optPBE-vdW predicts that Ti3Co2Cu [P4/mmm, #123] (remark: doubtful) has a volume of 13.7 Å³ per atom.
HSE06+BSE gives distrontium stannate [Cmce, #64] a refractive index at 589 nm with excitons of 2.019.
hybrid DFT (HSE06) gives TaNbInC [P-6m2, #187] (remark: without LO-TO splitting) a top optical phonon of 668 cm⁻¹.
optB88-vdW predicts that La2Fe2Al2C [C2/m, #12] (+1.6% biaxial strain in the (001) plane) has a calculated band gap of 0.00 eV.
DFT (LDA) predicts that HfSTe [P6_3mc, #186] has an energy of formation of -1.25 eV per atom.
DFT (r2SCAN) gives La2Rh2Ag [P2/m, #10] (+1.2% biaxial strain in the (001) plane) (remark: without LO-TO splitting) a top optical phonon of 165 cm⁻¹.
BEEF-vdW predicts that Y4AuZn2Al [R-3m, #166] (remark: doubtful: it includes the strain energy of another functional's geometry) has an energy of formation of -0.50 eV per atom.
DFT (r2SCAN) predicts that Hg2STe [P-4m2] (+3% biaxial strain in the (001) plane) has a lattice constant a of 4.566 Å, a lattice constant c of 5.939 Å, a density of 7.520 g/cm³, a mean distance to the nearest neighbour of 2.681 Å, a shortest distance from Hg to its first shell of neighbours of 2.636 Å and a longest distance from Hg to its first shell of neighbours of 2.819 Å.
DFT-PBEsol gives MnPd2Ga [Fm-3m] a net moment of 1.01 μB per atom.
DFT-PBEsol predicts that Ti2Pt2NiCuAl2 [P-4m2, #115] (at 10 GPa) (remark: without LO-TO splitting) has a top optical phonon of 363 cm⁻¹.
PBE0 predicts that chalcopyrite GaP0.5As0.5 [I-42d, #122] has a calculated smallest direct gap of 2.640 eV. As measured, GaP0.5As0.5 (alloy, F-43m) has a smallest direct gap of 2.04 eV (polycrystal, 1e+17 carriers per cm³, 300 K, electroreflectance).
DFT (LDA) predicts that Ga3NSb2 [F222, #22] has a density of states within about 0.4 eV of the Fermi level of 0.262 states/eV per atom.